DFT results

| compound | symmetry | system | method | remark | result |
|---|---|---|---|---|---|
| MnPdO4 | P21/c | Cu substituting for Pd, 1 in 6 | PBEsol+DMFT | - | largest paramagnetic-state d-shell local moment at long times 2.885 Bohr magnetons; maximum instantaneous local moment of a d shell 3.100 Bohr magnetons |
| Ni2 Se1 Te2 | P$\bar{1}$, #2 | - | PBEsol+DMFT | - | largest paramagnetic-state d-shell local moment at long times 0.072 Bohr magnetons; maximum instantaneous local moment of a d shell 1.029 Bohr magnetons; quasiparticle mass enhancement 1.215 |
| Fe4 W1 Zn1 | F$\bar{4}$3m, #216 | Mn dopant on a Fe site, 1 out of 16 | PBEsol+DMFT | - | largest paramagnetic-state d-shell local moment at long times 1.233 Bohr magnetons; maximum instantaneous local moment of a d shell 2.335 Bohr magnetons |
| Cu | - | substitutional Co atom, 3.7% Co substitution | PBEsol+DMFT | - | largest paramagnetic-state d-shell local moment at long times 1.031 Bohr magnetons; maximum instantaneous local moment of a d shell 1.579 Bohr magnetons |
| wolframite-type FeVO$_4$ | - | (001) slab, 4.8-Å-thick slab | PBEsol+DMFT | not the ground state | largest paramagnetic-state d-shell local moment at long times 4.563 Bohr magnetons; maximum instantaneous local moment of a d shell 4.606 Bohr magnetons |
| Ag4 Cd1 Ge2 S7 | Cc, #9 | Pd dopant on an Ag site (site 4 of 4), 1 out of 8 | PBEsol+DMFT | - | largest paramagnetic-state d-shell local moment at long times 0.544 Bohr magnetons; maximum instantaneous local moment of a d shell 0.840 Bohr magnetons |
| AlB2-type CrB$_2$ | - | Sn dopant on a Cr site, 5.56% Sn substitution | PBEsol+DMFT | - | largest paramagnetic-state d-shell local moment at long times 1.278 Bohr magnetons; maximum instantaneous local moment of a d shell 2.260 Bohr magnetons |
| Mo1 Nb2 Ti1 | Fm$\bar{3}$m, #225 | - | PBEsol+DMFT | - | largest paramagnetic-state d-shell local moment at long times 0.294 Bohr magnetons; maximum instantaneous local moment of a d shell 1.753 Bohr magnetons; quasiparticle mass enhancement 1.167 |
| SrMnSb2 | P4/nmm | (100) surface, 8.7 Å film | PBEsol+DMFT | not the ground state | largest paramagnetic-state d-shell local moment at long times 3.300 Bohr magnetons; maximum instantaneous local moment of a d shell 3.486 Bohr magnetons |
| Ir1 Si2 Ti1 Y2 | P$\bar{4}$m2, #115 | - | PBEsol+DMFT | - | largest paramagnetic-state d-shell local moment at long times 0.184 Bohr magnetons; maximum instantaneous local moment of a d shell 1.592 Bohr magnetons; quasiparticle mass enhancement 1.046 |
| Cr1 Se8 Ta3 | P$\bar{6}$m2, #187 | neutral Se vacancy (site 4 of 4), simulation box of 36 atoms | PBEsol+DMFT | not the ground state | largest paramagnetic-state d-shell local moment at long times 2.567 Bohr magnetons; maximum instantaneous local moment of a d shell 3.013 Bohr magnetons |
| Ge1 Mn1 Pt1 | P$\bar{6}$m2, #187 | - | PBEsol+DMFT | - | largest paramagnetic-state d-shell local moment at long times 3.507 Bohr magnetons; maximum instantaneous local moment of a d shell 3.668 Bohr magnetons |
| In1 Ru1 Sc1 Zr1 | P4mm, #99 | (110) slab, 4.5-Å-thick slab | PBEsol+DMFT | - | largest paramagnetic-state d-shell local moment at long times 0.050 Bohr magnetons; maximum instantaneous local moment of a d shell 1.502 Bohr magnetons; quasiparticle mass enhancement 1.022 |
| As1 N2 P1 V4 | P$\bar{6}$m2, #187 | (11$\bar{2}$0) slab, 4.5-Å-thick slab | PBEsol+DMFT | - | largest paramagnetic-state d-shell local moment at long times 0.509 Bohr magnetons; maximum instantaneous local moment of a d shell 1.860 Bohr magnetons; quasiparticle mass enhancement 1.395 |
| Ir6 Mo1 Rh1 | P$\bar{6}$m2, #187 | neutral Ir vacancy (site 1 of 2), simulation box of 24 atoms | PBEsol+DMFT | - | largest paramagnetic-state d-shell local moment at long times 0.108 Bohr magnetons; maximum instantaneous local moment of a d shell 1.769 Bohr magnetons |
| Ga4 V2 Zr1 | I4/mmm, #139 | (101) slab, 4.0-Å-thick slab | PBEsol+DMFT | - | largest paramagnetic-state d-shell local moment at long times 0.978 Bohr magnetons; maximum instantaneous local moment of a d shell 2.117 Bohr magnetons; quasiparticle mass enhancement 1.656 |
| Pt2Au | - | (0001) film, about 14 Å thick ({111} on the underlying cubic axes), with Ni for the outermost Pt | PBEsol+DMFT | - | largest paramagnetic-state d-shell local moment at long times 0.878 Bohr magnetons; maximum instantaneous local moment of a d shell 1.042 Bohr magnetons; quasiparticle mass enhancement 9.514 |
| Fe3 Hf2 Mo1 | R$\bar{3}$m, #166 | W dopant on a Mo site, 1 out of 4 | PBEsol+DMFT | not the ground state | largest paramagnetic-state d-shell local moment at long times 0.441 Bohr magnetons; maximum instantaneous local moment of a d shell 1.838 Bohr magnetons |
| Fe2 K1 La1 O6 | P4/mmm, #123 | Mn dopant on a Fe site, 1 out of 8 | PBEsol+DMFT | - | largest paramagnetic-state d-shell local moment at long times 4.169 Bohr magnetons; maximum instantaneous local moment of a d shell 4.269 Bohr magnetons |
| Ba3 Fe2 Hf1 O9 | P$\bar{3}$m1, #164 | neutral Ba vacancy (site 1 of 2), simulation box of 30 atoms | PBEsol+DMFT | - | largest paramagnetic-state d-shell local moment at long times 3.597 Bohr magnetons; maximum instantaneous local moment of a d shell 3.782 Bohr magnetons |
| FeCo3Ni3 | P63/m | - | PBEsol+DMFT | - | largest paramagnetic-state d-shell local moment at long times 2.373 Bohr magnetons; maximum instantaneous local moment of a d shell 2.665 Bohr magnetons |
| Au1 Cu2 In1 S4 | I$\bar{4}$2m, #121 | - | PBEsol+DMFT | - | largest paramagnetic-state d-shell local moment at long times 0.023 Bohr magnetons; maximum instantaneous local moment of a d shell 0.420 Bohr magnetons |
| Co4N | Pm-3m | - | PBEsol+DMFT | - | largest paramagnetic-state d-shell local moment at long times 1.723 Bohr magnetons; maximum instantaneous local moment of a d shell 1.916 Bohr magnetons |
| MoMn2Al | - | (110) film, about 8 Å thick | PBEsol+DMFT | - | largest paramagnetic-state d-shell local moment at long times 1.724 Bohr magnetons; maximum instantaneous local moment of a d shell 2.581 Bohr magnetons; quasiparticle mass enhancement 2.727 |